Relaxed structures from a DFT study of Ni on Ta's site at the 1/2⟨111⟩ 71° mixed dislocation in Ta (Im-3m)

They can include metastable forms and reference structures, such as a clean host or a free molecule. Learned potentials proposed many of the starting structures, and made any amorphous part.

The defect in the dipole's cell (NiTa413), relaxed in PBEsol with the first 225 atoms held:
414
Lattice="30.8487 0 -0.4737 1.2608 27.9065 0.4453 0 0 8.5265" pbc="T T T"
Ta 18.21 3.347 -0.18
Ta 26.488 3.178 -0.105
Ta 22.396 5.496 -0.124
Ta 30.56 5.538 -0.113
Ta 26.447 7.771 -0.126
Ta 18.468 7.927 -0.065
Ta 14.782 10.532 0.032
Ta 14.874 15.332 0.028
Ta 7.152 10.682 0.148
Ta 10.999 13.112 0.087
Ta 3.541 8.005 0.234
Ta 10.897 8.396 0.165
Ta 4.018 3.467 0.433
Ta 8.194 5.916 0.442
Ta 8.321 1.388 0.553
Ta 16.731 1.161 0.71
Ta 12.544 3.618 0.685
Ta 20.988 3.244 0.791
Ta 25.112 5.465 0.83
Ta 16.938 5.655 0.817
Ta 29.119 7.811 0.797
Ta 29.246 3.231 0.864
Ta 21.11 7.844 0.857
Ta 17.312 10.373 0.935
Ta 13.34 8.198 1.018
Ta 13.573 13.009 0.996
Ta 13.613 17.757 0.997
Ta 9.647 20.142 1.04
Ta 13.698 22.417 1.038
Ta 9.606 24.735 1.019
Ta 5.402 26.893 0.951
Ta 6.077 8.172 1.098
Ta 9.707 10.812 1.052
Ta 9.69 15.467 1.05
Ta 13.751 26.983 1.077
Ta 2.459 5.63 1.303
Ta 2.677 1.157 1.415
Ta 6.875 3.611 1.431
Ta 11.108 1.388 1.567
Ta 19.551 1.027 1.691
Ta 15.388 3.482 1.689
Ta 11.217 5.923 1.664
Ta 23.741 3.183 1.763
Ta 27.831 5.48 1.782
Ta 19.676 5.563 1.765
Ta 23.771 7.785 1.788
Ta 19.88 10.25 1.843
Ta 15.867 8.04 1.885
Ta 8.526 8.387 1.937
Ta 16.119 12.861 1.906
Ta 16.213 17.662 1.913
Ta 8.203 26.988 1.936
Ta 12.26 10.707 1.957
Ta 8.401 13.1 2.016
Ta 12.291 15.434 1.957
Ta 8.356 17.796 2.011
Ta 12.322 20.127 1.968
Ta 16.417 22.349 1.992
Ta 8.263 22.433 1.974
Ta 12.353 24.729 1.994
Ta 4.626 10.489 2.079
Ta 16.543 26.885 2.065
Ta 0.925 7.888 2.187
Ta 1.184 3.33 2.306
Ta 5.258 5.752 2.266
Ta 5.515 1.293 2.397
Ta 9.711 3.66 2.478
Ta 13.907 1.295 2.568
Ta 26.488 3.178 2.737
Ta 18.21 3.347 2.662
Ta 22.396 5.496 2.718
Ta 30.56 5.538 2.73
Ta 14.147 5.773 2.69
Ta 26.447 7.771 2.716
Ta 18.468 7.927 2.778
Ta 14.782 10.532 2.874
Ta 10.998 13.112 2.929
Ta 14.874 15.332 2.871
Ta 10.988 17.809 2.925
Ta 14.983 20.069 2.899
Ta 10.982 22.448 2.926
Ta 6.848 24.683 2.892
Ta 10.978 27.022 2.926
Ta 10.897 8.396 3.007
Ta 7.152 10.682 2.99
Ta 15.106 24.668 2.965
Ta 3.541 8.005 3.076
Ta 4.018 3.467 3.275
Ta 8.194 5.916 3.284
Ta 8.321 1.388 3.396
Ta 12.544 3.618 3.527
Ta 16.731 1.161 3.552
Ta 20.988 3.244 3.633
Ta 29.119 7.81 3.639
Ta 29.246 3.231 3.706
Ta 25.112 5.465 3.672
Ta 16.938 5.655 3.659
Ta 21.11 7.844 3.699
Ta 17.312 10.373 3.777
Ta 13.573 13.009 3.838
Ta 13.613 17.757 3.839
Ta 5.402 26.893 3.793
Ta 6.078 8.172 3.94
Ta 13.341 8.199 3.86
Ta 9.707 10.812 3.894
Ta 9.69 15.466 3.893
Ta 9.647 20.142 3.882
Ta 13.698 22.417 3.88
Ta 9.606 24.735 3.861
Ta 13.751 26.983 3.919
Ta 2.459 5.63 4.145
Ta 2.677 1.157 4.257
Ta 6.875 3.611 4.273
Ta 11.108 1.388 4.409
Ta 19.551 1.027 4.533
Ta 15.388 3.482 4.531
Ta 11.216 5.923 4.506
Ta 23.74 3.183 4.605
Ta 27.831 5.48 4.624
Ta 19.676 5.563 4.607
Ta 23.771 7.785 4.63
Ta 15.867 8.04 4.727
Ta 19.88 10.25 4.685
Ta 16.119 12.861 4.748
Ta 8.527 8.387 4.779
Ta 12.26 10.707 4.799
Ta 12.291 15.434 4.799
Ta 16.213 17.662 4.755
Ta 12.322 20.127 4.81
Ta 16.417 22.349 4.834
Ta 8.263 22.433 4.816
Ta 12.353 24.729 4.836
Ta 8.203 26.988 4.778
Ta 4.626 10.489 4.921
Ta 8.401 13.1 4.858
Ta 8.356 17.796 4.853
Ta 16.543 26.885 4.907
Ta 0.925 7.888 5.029
Ta 1.184 3.33 5.148
Ta 5.258 5.752 5.108
Ta 5.515 1.293 5.239
Ta 9.711 3.66 5.32
Ta 13.907 1.295 5.41
Ta 18.21 3.347 5.504
Ta 14.147 5.773 5.532
Ta 26.488 3.178 5.58
Ta 22.396 5.496 5.561
Ta 30.56 5.538 5.572
Ta 26.447 7.771 5.558
Ta 18.468 7.927 5.62
Ta 14.782 10.532 5.716
Ta 14.874 15.332 5.713
Ta 14.984 20.069 5.741
Ta 6.848 24.683 5.734
Ta 10.897 8.396 5.849
Ta 7.152 10.682 5.833
Ta 10.999 13.113 5.771
Ta 10.988 17.809 5.767
Ta 10.982 22.448 5.768
Ta 15.106 24.668 5.807
Ta 10.978 27.022 5.768
Ta 3.541 8.005 5.918
Ta 4.018 3.467 6.117
Ta 8.194 5.916 6.127
Ta 8.321 1.388 6.238
Ta 16.731 1.161 6.394
Ta 12.544 3.618 6.369
Ta 20.988 3.244 6.476
Ta 29.246 3.231 6.548
Ta 25.112 5.465 6.514
Ta 16.938 5.655 6.501
Ta 21.11 7.843 6.541
Ta 29.119 7.811 6.482
Ta 17.312 10.373 6.619
Ta 5.402 26.893 6.635
Ta 13.341 8.198 6.702
Ta 9.707 10.812 6.736
Ta 13.573 13.009 6.68
Ta 9.69 15.467 6.735
Ta 13.613 17.757 6.681
Ta 9.647 20.142 6.724
Ta 13.698 22.417 6.722
Ta 9.606 24.735 6.703
Ta 6.077 8.172 6.782
Ta 13.751 26.983 6.761
Ta 2.459 5.63 6.987
Ta 2.677 1.157 7.099
Ta 6.875 3.611 7.115
Ta 11.108 1.388 7.251
Ta 11.217 5.923 7.347
Ta 19.551 1.027 7.376
Ta 23.741 3.183 7.447
Ta 15.388 3.482 7.373
Ta 19.676 5.563 7.45
Ta 27.831 5.48 7.467
Ta 23.771 7.785 7.473
Ta 19.88 10.25 7.527
Ta 15.867 8.04 7.57
Ta 8.527 8.387 7.621
Ta 12.26 10.707 7.641
Ta 16.119 12.861 7.591
Ta 12.291 15.434 7.642
Ta 16.213 17.662 7.598
Ta 8.203 26.988 7.62
Ta 8.401 13.1 7.7
Ta 8.356 17.796 7.695
Ta 12.322 20.127 7.653
Ta 16.417 22.349 7.676
Ta 8.263 22.433 7.659
Ta 12.353 24.729 7.678
Ta 16.543 26.885 7.75
Ta 4.626 10.49 7.763
Ta 0.925 7.888 7.871
Ta 1.184 3.33 7.99
Ta 5.258 5.752 7.95
Ta 5.515 1.293 8.081
Ta 9.712 3.66 8.162
Ta 13.907 1.295 8.252
Ta 14.147 5.772 8.374
Ta 10.988 17.809 8.61
Ta 14.983 20.069 8.584
Ta 10.982 22.448 8.611
Ta 6.848 24.683 8.577
Ta 15.106 24.668 8.65
Ta 10.978 27.022 8.611
Ta 22.347 0.925 -0.166
Ta 30.35 10.196 -0.192
Ta 30.261 14.942 -0.207
Ta 22.479 10.161 -0.083
Ta 26.399 12.453 -0.135
Ta 22.53 14.928 -0.078
Ta 30.685 1.013 -0.037
Ta 18.664 12.719 -0.027
Ta 7.091 15.407 0.147
Ta 19.145 22.255 0.101
Ta 3.278 12.804 0.207
Ta 23.53 24.301 0.225
Ta 19.358 26.753 0.203
Ta 27.802 21.911 0.413
Ta 27.77 26.499 0.354
Ta 25.282 19.565 0.726
Ta 25.118 0.882 0.825
Ta 25.101 10.108 0.832
Ta 28.999 12.505 0.767
Ta 25.093 14.816 0.825
Ta 28.961 17.197 0.77
Ta 21.219 12.591 0.885
Ta 17.439 15.203 0.941
Ta 21.343 17.404 0.889
Ta 1.201 24.427 0.949
Ta 17.63 19.981 0.986
Ta 5.531 22.376 1.026
Ta 5.828 12.97 1.111
Ta 5.736 17.723 1.105
Ta 1.677 19.915 1.141
Ta 21.918 22.144 1.065
Ta 17.876 24.568 1.093
Ta 2.086 10.32 1.183
Ta 1.961 15.121 1.177
Ta 22.184 26.622 1.186
Ta 26.381 24.214 1.259
Ta 30.562 26.6 1.36
Ta 30.812 22.135 1.48
Ta 27.732 10.118 1.744
Ta 27.681 14.813 1.737
Ta 31.466 17.434 1.666
Ta 27.89 0.917 1.818
Ta 23.8 12.494 1.8
Ta 23.866 17.244 1.8
Ta 27.615 19.476 1.755
Ta 19.986 15.065 1.852
Ta 20.245 19.874 1.887
Ta 4.053 24.582 1.923
Ta 4.308 20.028 2.041
Ta 0.728 12.634 2.145
Ta 4.513 15.281 2.08
Ta 24.822 21.986 2.064
Ta 20.69 24.436 2.066
Ta 24.99 26.516 2.179
Ta 29.2 24.272 2.319
Ta 30.271 14.933 2.646
Ta 22.347 0.927 2.676
Ta 30.351 10.193 2.65
Ta 26.398 12.45 2.706
Ta 26.403 17.115 2.705
Ta 30.005 19.728 2.658
Ta 30.687 1.016 2.806
Ta 22.479 10.161 2.759
Ta 18.663 12.718 2.816
Ta 22.528 14.927 2.762
Ta 18.792 17.544 2.825
Ta 22.787 19.736 2.767
Ta 2.556 26.75 2.814
Ta 2.781 22.281 2.925
Ta 19.147 22.253 2.942
Ta 3.282 12.801 3.048
Ta 7.09 15.407 2.989
Ta 3.159 17.596 3.046
Ta 6.971 20.104 2.957
Ta 19.36 26.752 3.046
Ta 23.541 24.292 3.065
Ta 27.772 26.507 3.197
Ta 27.861 21.959 3.287
Ta 28.999 12.503 3.611
Ta 28.944 17.213 3.604
Ta 25.258 19.541 3.594
Ta 25.118 0.884 3.669
Ta 25.102 10.107 3.674
Ta 21.219 12.592 3.729
Ta 25.093 14.813 3.666
Ta 21.335 17.4 3.732
Ta 17.439 15.203 3.783
Ta 17.637 19.982 3.829
Ta 1.209 24.433 3.79
Ta 5.741 17.722 3.948
Ta 21.922 22.147 3.903
Ta 5.532 22.378 3.869
Ta 17.878 24.567 3.935
Ta 2.086 10.318 4.025
Ta 5.829 12.969 3.954
Ta 1.967 15.118 4.019
Ta 1.708 19.907 3.988
Ta 22.191 26.616 4.028
Ta 26.38 24.225 4.1
Ta 30.567 26.603 4.204
Ta 30.816 22.141 4.326
Ta 31.462 17.424 4.516
Ta 27.734 10.118 4.588
Ta 23.799 12.492 4.641
Ta 27.698 14.812 4.582
Ta 23.858 17.25 4.649
Ta 27.89 0.916 4.661
Ta 19.987 15.066 4.695
Ta 27.605 19.473 4.683
Ta 20.263 19.878 4.739
Ta 4.052 24.583 4.765
Ta 4.514 15.279 4.924
Ta 4.315 20.028 4.884
Ta 24.833 21.983 4.917
Ta 20.69 24.439 4.907
Ta 0.729 12.638 4.987
Ta 24.995 26.514 5.024
Ta 29.188 24.262 5.161
Ta 22.347 0.928 5.519
Ta 30.352 10.194 5.493
Ta 26.398 12.453 5.549
Ta 30.265 14.942 5.485
Ta 30.02 19.739 5.525
Ta 30.686 1.013 5.648
Ta 22.48 10.163 5.601
Ta 22.533 14.932 5.606
Ta 26.377 17.098 5.553
Ta 22.842 19.749 5.623
Ta 18.664 12.719 5.658
Ta 18.798 17.547 5.669
Ta 2.558 26.751 5.657
Ta 7.091 15.408 5.832
Ta 6.972 20.104 5.8
Ta 2.78 22.283 5.765
Ta 19.148 22.253 5.783
Ta 3.281 12.8 5.892
Ta 3.152 17.599 5.888
Ta 23.538 24.296 5.904
Ta 19.357 26.755 5.887
Ta 27.771 26.504 6.041
Ta 27.874 21.894 6.172
Ta 25.118 0.882 6.51
Ta 25.104 10.109 6.517
Ta 28.998 12.507 6.451
Ta 25.097 14.818 6.521
Ta 28.925 17.242 6.453
Ta 25.375 19.587 6.505
Ta 21.222 12.595 6.57
Ta 17.439 15.203 6.626
Ta 21.345 17.413 6.573
Ta 1.203 24.431 6.631
Ta 17.63 19.981 6.669
Ta 21.912 22.147 6.741
Ta 5.531 22.377 6.71
Ta 5.828 12.971 6.796
Ta 5.736 17.722 6.79
Ta 1.694 19.908 6.843
Ta 17.878 24.568 6.778
Ta 2.086 10.318 6.867
Ta 1.964 15.116 6.86
Ta 26.383 24.207 6.935
Ta 22.186 26.621 6.869
Ta 30.559 26.596 7.045
Ta 30.806 22.134 7.172
Ta 27.733 10.12 7.429
Ta 27.686 14.815 7.424
Ta 31.449 17.437 7.359
Ta 27.89 0.915 7.503
Ta 23.8 12.494 7.484
Ta 19.988 15.067 7.536
Ta 23.881 17.262 7.488
Ni 27.648 19.309 7.455
Ta 20.246 19.88 7.571
Ta 4.049 24.581 7.607
Ta 4.317 20.031 7.727
Ta 24.762 22.029 7.749
Ta 20.689 24.439 7.75
Ta 0.728 12.638 7.83
Ta 4.512 15.282 7.766
Ta 24.994 26.513 7.863
Ta 29.173 24.245 8.003
Ta 29.932 19.733 8.312
Ta 26.424 17.142 8.386
Ta 22.809 19.743 8.447
Ta 18.797 17.546 8.51
Ta 2.555 26.748 8.498
Ta 6.973 20.104 8.644
Ta 2.781 22.281 8.612
Ta 3.152 17.604 8.731

The defect in the dipole's cell (NiTa413), relaxed in PBEsol with the first 219 atoms held:
414
Lattice="30.8487 0 -0.4737 1.2608 27.9065 0.4453 0 0 8.5265" pbc="T T T"
Ta 30.353 10.195 -0.191
Ta 30.56 5.538 -0.113
Ta 26.447 7.771 -0.126
Ta 18.468 7.927 -0.065
Ta 22.48 10.155 -0.084
Ta 14.782 10.532 0.032
Ta 14.874 15.332 0.028
Ta 7.152 10.682 0.148
Ta 10.999 13.112 0.087
Ta 7.092 15.407 0.147
Ta 3.541 8.005 0.234
Ta 10.897 8.396 0.165
Ta 3.28 12.8 0.208
Ta 4.018 3.467 0.433
Ta 8.194 5.916 0.442
Ta 8.321 1.388 0.553
Ta 12.544 3.618 0.685
Ta 16.938 5.655 0.817
Ta 29.119 7.811 0.797
Ta 25.105 10.104 0.831
Ta 21.11 7.844 0.857
Ta 17.312 10.373 0.935
Ta 13.34 8.198 1.018
Ta 13.573 13.009 0.996
Ta 13.613 17.757 0.997
Ta 9.647 20.142 1.04
Ta 5.534 22.376 1.026
Ta 9.606 24.735 1.019
Ta 5.402 26.893 0.951
Ta 6.077 8.172 1.098
Ta 9.707 10.812 1.052
Ta 5.829 12.969 1.112
Ta 9.69 15.467 1.05
Ta 5.74 17.719 1.105
Ta 13.751 26.983 1.077
Ta 2.086 10.318 1.183
Ta 2.459 5.63 1.303
Ta 2.677 1.157 1.415
Ta 6.875 3.611 1.431
Ta 11.108 1.388 1.567
Ta 15.388 3.482 1.689
Ta 11.217 5.923 1.664
Ta 27.736 10.117 1.745
Ta 27.831 5.48 1.782
Ta 19.676 5.563 1.765
Ta 23.771 7.785 1.788
Ta 19.88 10.25 1.843
Ta 15.867 8.04 1.885
Ta 8.526 8.387 1.937
Ta 16.119 12.861 1.906
Ta 8.203 26.988 1.936
Ta 12.26 10.707 1.957
Ta 8.401 13.1 2.016
Ta 12.291 15.434 1.957
Ta 8.356 17.796 2.011
Ta 12.322 20.127 1.968
Ta 8.263 22.433 1.974
Ta 12.353 24.729 1.994
Ta 4.626 10.489 2.079
Ta 0.728 12.636 2.148
Ta 4.515 15.278 2.082
Ta 0.925 7.888 2.187
Ta 1.184 3.33 2.306
Ta 5.258 5.752 2.266
Ta 5.515 1.293 2.397
Ta 9.711 3.66 2.478
Ta 13.907 1.295 2.568
Ta 30.56 5.538 2.73
Ta 14.147 5.773 2.69
Ta 26.447 7.771 2.716
Ta 30.353 10.195 2.651
Ta 18.468 7.927 2.778
Ta 22.48 10.155 2.758
Ta 14.782 10.532 2.874
Ta 10.998 13.112 2.929
Ta 14.874 15.332 2.871
Ta 10.988 17.809 2.925
Ta 10.982 22.448 2.926
Ta 6.848 24.683 2.892
Ta 10.978 27.022 2.926
Ta 10.897 8.396 3.007
Ta 7.152 10.682 2.99
Ta 7.092 15.407 2.989
Ta 6.974 20.103 2.959
Ta 3.541 8.005 3.076
Ta 3.28 12.8 3.051
Ta 4.018 3.467 3.275
Ta 8.194 5.916 3.284
Ta 8.321 1.388 3.396
Ta 12.544 3.618 3.527
Ta 29.119 7.81 3.639
Ta 16.938 5.655 3.659
Ta 21.11 7.844 3.699
Ta 25.105 10.104 3.673
Ta 17.312 10.373 3.777
Ta 13.573 13.009 3.838
Ta 13.613 17.757 3.839
Ta 5.402 26.893 3.793
Ta 6.078 8.172 3.94
Ta 13.341 8.199 3.86
Ta 9.707 10.812 3.894
Ta 9.69 15.466 3.893
Ta 5.74 17.719 3.947
Ta 9.647 20.142 3.882
Ta 5.534 22.376 3.869
Ta 9.606 24.735 3.861
Ta 13.751 26.983 3.919
Ta 2.086 10.318 4.026
Ta 5.829 12.969 3.954
Ta 2.459 5.63 4.145
Ta 2.677 1.157 4.257
Ta 6.875 3.611 4.273
Ta 11.108 1.388 4.409
Ta 15.388 3.482 4.531
Ta 11.216 5.923 4.506
Ta 27.831 5.48 4.624
Ta 19.676 5.563 4.607
Ta 23.771 7.785 4.63
Ta 27.736 10.117 4.587
Ta 15.867 8.04 4.727
Ta 19.88 10.25 4.685
Ta 16.119 12.861 4.748
Ta 8.527 8.387 4.779
Ta 12.26 10.707 4.799
Ta 12.291 15.434 4.799
Ta 12.322 20.127 4.81
Ta 8.263 22.433 4.816
Ta 12.353 24.729 4.836
Ta 8.203 26.988 4.778
Ta 4.626 10.489 4.921
Ta 8.401 13.1 4.858
Ta 4.515 15.278 4.924
Ta 8.356 17.796 4.853
Ta 0.925 7.888 5.029
Ta 0.728 12.636 4.99
Ta 1.184 3.33 5.148
Ta 5.258 5.752 5.108
Ta 5.515 1.293 5.239
Ta 9.711 3.66 5.32
Ta 13.907 1.295 5.41
Ta 14.147 5.773 5.532
Ta 30.353 10.195 5.493
Ta 30.56 5.538 5.572
Ta 26.447 7.771 5.558
Ta 18.468 7.927 5.62
Ta 22.48 10.155 5.601
Ta 14.782 10.532 5.716
Ta 14.874 15.332 5.713
Ta 6.848 24.683 5.734
Ta 10.897 8.396 5.849
Ta 7.152 10.682 5.833
Ta 10.999 13.113 5.771
Ta 7.092 15.407 5.831
Ta 10.988 17.809 5.767
Ta 6.974 20.103 5.801
Ta 10.982 22.448 5.768
Ta 10.978 27.022 5.768
Ta 3.541 8.005 5.918
Ta 3.28 12.8 5.893
Ta 4.018 3.467 6.117
Ta 8.194 5.916 6.127
Ta 8.321 1.388 6.238
Ta 12.544 3.618 6.369
Ta 16.938 5.655 6.501
Ta 21.11 7.843 6.541
Ta 29.119 7.811 6.482
Ta 25.105 10.104 6.515
Ta 17.312 10.373 6.619
Ta 5.402 26.893 6.635
Ta 13.341 8.198 6.702
Ta 9.707 10.812 6.736
Ta 13.573 13.009 6.68
Ta 9.69 15.467 6.735
Ta 13.613 17.757 6.681
Ta 9.647 20.142 6.724
Ta 5.534 22.376 6.711
Ta 9.606 24.735 6.703
Ta 6.077 8.172 6.782
Ta 5.829 12.969 6.796
Ta 5.74 17.719 6.789
Ta 13.751 26.983 6.761
Ta 2.086 10.318 6.868
Ta 2.459 5.63 6.987
Ta 2.677 1.157 7.099
Ta 6.875 3.611 7.115
Ta 11.108 1.388 7.251
Ta 11.217 5.923 7.347
Ta 15.388 3.482 7.373
Ta 19.676 5.563 7.45
Ta 27.736 10.117 7.43
Ta 27.831 5.48 7.467
Ta 23.771 7.785 7.473
Ta 19.88 10.25 7.527
Ta 15.867 8.04 7.57
Ta 8.527 8.387 7.621
Ta 12.26 10.707 7.641
Ta 16.119 12.861 7.591
Ta 12.291 15.434 7.642
Ta 8.203 26.988 7.62
Ta 8.401 13.1 7.7
Ta 8.356 17.796 7.695
Ta 12.322 20.127 7.653
Ta 8.263 22.433 7.659
Ta 12.353 24.729 7.678
Ta 4.626 10.49 7.763
Ta 0.728 12.636 7.832
Ta 4.515 15.278 7.767
Ta 0.925 7.888 7.871
Ta 1.184 3.33 7.99
Ta 5.258 5.752 7.95
Ta 5.515 1.293 8.081
Ta 9.712 3.66 8.162
Ta 13.907 1.295 8.252
Ta 14.147 5.772 8.374
Ta 10.988 17.809 8.61
Ta 6.974 20.103 8.643
Ta 10.982 22.448 8.611
Ta 6.848 24.683 8.577
Ta 10.978 27.022 8.611
Ta 22.341 0.923 -0.16
Ta 18.21 3.345 -0.179
Ta 30.256 14.942 -0.197
Ta 26.486 3.171 -0.105
Ta 22.397 5.494 -0.123
Ta 26.399 12.458 -0.134
Ta 22.53 14.919 -0.09
Ta 26.373 17.153 -0.12
Ta 30.688 1.016 -0.035
Ta 18.663 12.711 -0.028
Ta 19.163 22.249 0.095
Ta 23.565 24.27 0.231
Ta 19.368 26.742 0.201
Ta 27.764 26.504 0.357
Ta 27.894 21.988 0.465
Ta 16.733 1.158 0.71
Ta 25.113 0.88 0.832
Ta 20.987 3.242 0.791
Ta 25.111 5.461 0.831
Ta 28.996 12.508 0.77
Ta 25.095 14.83 0.829
Ta 28.935 17.227 0.765
Ta 25.196 19.637 0.762
Ta 29.244 3.227 0.865
Ta 21.224 12.583 0.884
Ta 17.435 15.196 0.938
Ta 21.314 17.377 0.879
Ta 17.627 19.984 0.974
Ta 13.699 22.416 1.038
Ta 1.225 24.443 0.956
Ta 1.701 19.905 1.149
Ta 21.943 22.136 1.084
Ta 17.892 24.559 1.094
Ta 1.961 15.113 1.179
Ta 22.19 26.603 1.187
Ta 26.4 24.257 1.295
Ta 30.571 26.613 1.363
Ta 30.834 22.156 1.49
Ta 19.556 1.023 1.693
Ta 27.683 14.824 1.745
Ta 31.464 17.422 1.679
Ta 27.891 0.922 1.825
Ta 23.74 3.178 1.764
Ta 23.805 12.488 1.796
Ta 19.982 15.05 1.848
Ta 23.845 17.251 1.78
Ta 27.558 19.525 1.81
Ta 16.214 17.66 1.911
Ta 20.231 19.868 1.865
Ta 4.059 24.583 1.925
Ta 4.318 20.025 2.044
Ta 16.419 22.348 1.991
Ta 24.874 22.057 2.112
Ta 20.707 24.432 2.069
Ta 16.546 26.882 2.065
Ta 24.982 26.515 2.189
Ta 29.213 24.292 2.328
Ta 30.257 14.943 2.645
Ta 22.346 0.928 2.682
Ta 26.488 3.177 2.738
Ta 18.21 3.346 2.662
Ta 22.396 5.494 2.719
Ta 26.4 12.456 2.709
Ta 26.382 17.137 2.724
Ta 22.77 19.722 2.706
Ta 30.01 19.738 2.66
Ta 30.691 1.018 2.808
Ta 18.663 12.713 2.814
Ta 22.53 14.913 2.75
Ta 18.782 17.534 2.813
Ta 2.565 26.755 2.816
Ta 14.984 20.068 2.899
Ta 2.784 22.282 2.927
Ta 19.163 22.251 2.944
Ta 3.156 17.593 3.046
Ta 15.108 24.667 2.966
Ta 19.36 26.749 3.044
Ta 23.544 24.29 3.079
Ta 27.777 26.528 3.214
Ta 27.85 21.994 3.306
Ta 16.73 1.16 3.552
Ta 20.988 3.243 3.636
Ta 28.997 12.509 3.612
Ta 28.934 17.227 3.611
Ta 25.2 19.597 3.624
Ta 25.114 0.885 3.676
Ta 29.245 3.228 3.709
Ta 25.111 5.463 3.673
Ta 21.224 12.579 3.725
Ta 25.097 14.826 3.675
Ta 21.318 17.375 3.72
Ta 17.434 15.197 3.78
Ta 17.627 19.98 3.816
Ta 1.224 24.442 3.795
Ta 21.966 22.119 3.917
Ta 13.699 22.416 3.88
Ta 17.893 24.559 3.94
Ta 1.96 15.114 4.022
Ta 1.7 19.907 3.993
Ta 22.181 26.623 4.028
Ta 26.374 24.237 4.13
Ta 30.573 26.613 4.208
Ta 30.827 22.157 4.325
Ta 19.551 1.023 4.534
Ta 31.462 17.423 4.521
Ta 23.741 3.177 4.608
Ta 23.805 12.489 4.639
Ta 27.682 14.826 4.59
Ta 23.845 17.222 4.623
Ta 27.884 0.917 4.664
Ta 19.98 15.043 4.687
Ta 27.56 19.524 4.672
Ta 20.218 19.866 4.706
Ta 16.214 17.66 4.754
Ta 16.421 22.347 4.832
Ta 4.059 24.583 4.767
Ta 4.318 20.025 4.885
Ta 20.713 24.415 4.915
Ta 16.547 26.882 4.908
Ta 24.822 22.06 4.981
Ta 24.993 26.508 5.042
Ta 29.205 24.292 5.174
Ta 22.347 0.917 5.524
Ta 18.211 3.344 5.505
Ta 30.256 14.94 5.487
Ta 22.737 19.654 5.538
Ta 30.013 19.742 5.502
Ta 30.687 1.017 5.649
Ta 26.489 3.174 5.582
Ta 22.396 5.493 5.561
Ta 26.4 12.456 5.551
Ta 22.528 14.913 5.596
Ta 26.367 17.161 5.57
Ta 18.664 12.712 5.656
Ta 18.781 17.531 5.655
Ta 14.984 20.068 5.74
Ta 2.564 26.754 5.659
Ta 19.165 22.248 5.784
Ta 2.785 22.282 5.768
Ta 15.108 24.665 5.807
Ta 3.156 17.594 5.888
Ta 23.531 24.315 5.921
Ta 19.368 26.742 5.888
Ta 27.922 21.983 6.15
Ta 27.762 26.505 6.055
Ta 16.733 1.157 6.395
Ta 28.933 17.223 6.447
Ta 25.117 0.881 6.517
Ta 20.99 3.237 6.477
Ta 29.245 3.228 6.55
Ta 25.111 5.461 6.515
Ta 28.996 12.509 6.454
Ta 25.095 14.829 6.516
Ta 25.163 19.709 6.514
Ta 21.225 12.581 6.568
Ta 17.434 15.197 6.622
Ta 21.312 17.364 6.572
Ta 1.221 24.44 6.64
Ta 17.624 19.981 6.659
Ta 22.013 22.1 6.75
Ta 13.699 22.416 6.722
Ta 1.706 19.905 6.836
Ta 17.892 24.557 6.778
Ta 1.96 15.114 6.864
Ta 22.189 26.598 6.883
Ta 26.332 24.175 6.985
Ta 30.572 26.609 7.048
Ta 30.831 22.154 7.175
Ta 19.552 1.021 7.376
Ta 23.741 3.175 7.449
Ta 27.681 14.828 7.429
Ta 31.464 17.424 7.363
Ta 27.887 0.914 7.507
Ta 23.805 12.489 7.482
Ta 19.98 15.045 7.531
Ta 23.843 17.262 7.469
Ta 27.576 19.495 7.485
Ta 20.221 19.865 7.546
Ta 16.213 17.66 7.595
Ta 4.058 24.582 7.609
Ta 4.319 20.024 7.727
Ta 16.422 22.347 7.676
Ta 16.545 26.882 7.749
Ta 20.723 24.403 7.753
Ni 24.884 22.152 7.875
Ta 24.986 26.494 7.878
Ta 29.206 24.283 8.013
Ta 30.007 19.744 8.349
Ta 22.74 19.719 8.396
Ta 18.78 17.535 8.499
Ta 2.566 26.755 8.501
Ta 14.986 20.068 8.583
Ta 2.785 22.281 8.61
Ta 15.11 24.666 8.65
Ta 3.156 17.593 8.73
